Calculated properties

Compound	Symmetry	System	Functional	Result	lab value
Al5O7(OH)	P63mc	-	diffusion Monte Carlo on cohesion (with LDA's fixed nodes, against r2SCAN)	DMC correction to E_coh 0.05 eV/atom	-
Na2Cu5Si4O14	P-1	-	r2SCAN+U+rVV10	elastic shear modulus 47 GPa; Young's modulus (Y) 119 GPa	-
Ni2B	I4/mcm	(332) surface plane, no spin	r2SCAN	specific surface energy 2.54 J m⁻²	-
In3VO6	R-3	-	r2SCANh	net spin moment 0.20 μB per atom	-
K4BeAs2	R-3m	-	r2SCAN+rVV10	D_calc 2.22 g/cm3; formation energy with respect to competing phases -48 meV/atom; crystal binding energy relative to isolated atoms 2.51 eV/atom	-
Sc3Ir4Ga	Pmmm	-	r2SCAN	V/N 15.8 A^3/atom	-
Ca2H3Br	P-3m1	-	r2SCAN	V/N 15.0 A^3/atom	-
Mg3WN4	I4/mmm	-	r2SCAN	V/N 9.9 A^3/atom	-
NiRhP	P4/nmm	-	r2SCAN+DMFT at 600 K with a fixed double counting, paramagnetic	computed paramagnetic-phase band gap from dynamical mean-field theory 0.0 eV; mass enhancement m*/m from DFT+DMFT 1.15; Sommerfeld coefficient γ per formula unit from DMFT 0.9 mJ/(mol K²); instantaneous local moment (DFT+DMFT) 1.18 μ_B; long-lived local magnetic moment (DMFT) 0.00 μ_B	-
Hf3Te2	I4/mmm	-	r2SCAN+D4	D_calc 10.43 g/cm3; formation energy with respect to competing phases -35 meV/atom; Fermi-level density of states 0.37 per eV per atom	-
CrSi	P2_13	-	PBEsol	D_calc 5.65 g/cm3; formation energy with respect to competing phases 81 meV/atom; Fermi-level density of states 1.07 per eV per atom	density 5.43 g/cm³ (pycnometry)
LiAg4F5	I4	-	r2SCAN+rVV10	V/N 12.4 A^3/atom	-
GdHg3	P63/mmc	-	PBEsol	elastic shear modulus 18 GPa; Young's modulus (Y) 51 GPa	-
SrCu2S2	P-3m1	-	r2SCAN	ΔEf -1.08 eV/atom	-
BaMg2Cl6	P-31m	-	r2SCAN	ΔEf -2.40 eV/atom	-
FeRh2Cd	Fm-3m	-	r2SCAN	elastic shear modulus 69 GPa; Young's modulus (Y) 184 GPa	-